{"formula": "Ra7Ba25O32", "sg": "Pm-3m", "xc": "r2SCAN, of the electrons alone, at long wavelengths", "n": 1.973, "birefringence Δn": 0.000}
{"formula": "GaAs, doped with 10^18 cm⁻³ Zn, grown at 650 °C with anion share 0.5", "xc": "HSE (33% exact exchange) defect energies in mass action", "remark": "in holes, at the solubility limit", "log10 of the doping limit in cm⁻³": 19.61}
{"formula": "GaAs incorporating 10% GaP and 10^19.3 beryllium atoms per cm³, grown at 1000 °C with anion share 0.5 under a hydrogen pressure of 10^−1 bar and subsequently heat-treated at 475 °C", "xc": "VASP (PBEsol)", "log₁₀ of the hole density in cm⁻³": 19.28, "dopant supersaturation [eV]": -0.787}
{"formula": "CaPtAl4Si2", "sg": "R-3m", "case": "(0001) surface", "xc": "r2SCAN meta-GGA", "work function Φ [eV]": 2.21}
{"formula": "(11-21) WC-type ruthenium monoboride surface", "xc": "r2SCAN meta-GGA", "surface energy σ [J/m²]": 2.84}
{"formula": "CsRuCuAs2", "sg": "I-4m2", "xc": "r2SCAN+rVV10", "E_form [eV/atom]": -0.35}
{"formula": "Si: silicon with 2 Cu and 1 H added, in charge state −1, structure 2db24b", "xc": "Our DFT code (PBEsol)", "E − E_initial [eV]": -0.31}
{"formula": "2H-YCuO₂", "xc": "r2SCAN+rVV10", "net spin moment [μB per atom]": 0.00}